[r2SCAN+U] BaBiCoO4 (P-1): formation energy from the elements = -1.77 eV atom⁻¹
[r²SCAN] LaY5In3 (P63/mcm): formation energy from the elements = -0.49 eV atom⁻¹